At the r2SCAN level, CuVMo₃S₈ (Pnnm, no. 58) shows a surface energy weighted by Wulff facet area fractions of 0.57 J/m², a percentage of total facet area from the dominant form in the equilibrium morphology of 53 %, a flatness of the minimum-surface-energy crystal shape of 3.63, an elongation of the Wulff polyhedron of 1.02, a sphericity of the Wulff shape of 0.71 and a formation energy of a 5 nm nanoparticle of -0.810 eV/atom.

According to r2SCAN, Ta₃CdP₂S₂ (P6̄m2, no. 187) has a surface energy weighted by Wulff facet area fractions of 0.57 J/m², a percentage of total facet area from the dominant form in the equilibrium morphology of 75 %, a flatness of the minimum-surface-energy crystal shape of 5.86, an elongation of the Wulff polyhedron of 1, a sphericity of the Wulff shape of 0.58 and a formation energy of a 5 nm nanoparticle of -0.843 eV/atom.